DFT results

Crystal & Space group & Method & Bulk elastic modulus [GPa] \\
\hline
tetragonal KCuSn$_3$ & I4mm & r²SCAN & 46 \\